{"formula": "BiSr4LiTe3", "sg": "P-3m1", "xc": "r²SCAN+rVV10", "volumetric mass density [g/cm³]": 5.07, "energy above the convex hull of competing phases [meV atom⁻¹]": 8, "E_coh per atom [eV per atom]": 3.84}
{"formula": "WCuCs3SeS4", "sg": "P21/m", "xc": "DFT (PBEsol)", "volumetric mass density [g/cm³]": 4.08, "energy above the convex hull of competing phases [meV atom⁻¹]": 35}